First-principles data

Compound & Symmetry & Case & Method & Lowest optical phonon frequency at Γ (imaginary shown as negative) [cm-1] \\
\hline
Lu2Ge2O5 & P-3m1 & - & rVV10 & -174.7 \\
YCl$_{3}$ & - & freestanding sheet, in-plane strain: +1.5%, biaxial & r2SCAN meta-GGA & 50.98 \\
IrSi & P2$_{1}$3, #198 & +1% [001] uniaxial strain, lateral dimensions fixed & CHGNet 0.3.0 (machine-learned potential) & 41.38 \\
TaNb$_{2}$N$_{3}$ & R32, #155 & - & DFT (PBEsol) & 247.0 \\